formula  space group  case  method  remark  result
zinc-blende AlP  -  Ru(Al) defect  r²SCAN  the spin is unsure  no. of unpaired electrons for defect charge +1 0.0; no. of unpaired electrons for defect charge 0 1; Ru local moment for q = 0 (PAW sphere) 0.53 μ_B
rhombohedral MoS2  -  Hf(Mo) defect  r2SCAN+rVV10  the spin is unsure  no. of unpaired electrons for defect charge -1 1; no. of unpaired electrons for defect charge -2 0.0; Hf local moment for q = -1 (PAW sphere) 0.06 μ_B
rutile SnO2  P42/mnm  K on Sn's site  r²SCAN  -  no. of unpaired electrons for defect charge -2 1; no. of unpaired electrons for defect charge -3 0.0
ScAl7N8  No. 8  Co(Sc) defect, chemically ordered alloy  r²SCAN  -  no. of unpaired electrons for defect charge +2 0.0; no. of unpaired electrons for defect charge 0 4; no. of unpaired electrons for defect charge -1 3; Co local moment for q = 0 (PAW sphere) 2.85 μ_B; Co local moment for q = -1 (PAW sphere) 2.46 μ_B
sinoite (Si2ON2)  -  S(N) defect  r²SCAN  -  no. of unpaired electrons for defect charge +1 0.0; no. of unpaired electrons for defect charge -1 0.0; no. of unpaired electrons for defect charge -2 1; no. of unpaired electrons for defect charge -3 0.0; S local moment for q = -2 (PAW sphere) 0.11 μ_B
GaAs  -  Nb(Ga) defect  r²SCAN  the spin is unsure  no. of unpaired electrons for defect charge +1 1; no. of unpaired electrons for defect charge 0 2; Nb local moment for q = +1 (PAW sphere) 0.73 μ_B; Nb local moment for q = 0 (PAW sphere) 1.32 μ_B
InP  -  B(P) defect  r2SCAN+rVV10  the spin is unsure  no. of unpaired electrons for defect charge -1 1; no. of unpaired electrons for defect charge -2 0.0; B local moment for q = -1 (PAW sphere) 0.15 μ_B
Al7BN8  No. 8  Zn(i) defect, chemically ordered alloy  r²SCAN  the spin is unsure; a lower state may be missing  no. of unpaired electrons for defect charge +2 0.0; no. of unpaired electrons for defect charge 0 0.0